SiO2 in P6222, No. 180
functional: GGA-PBEsol
energy relative to the Pccn structure: -3.80 meV/atom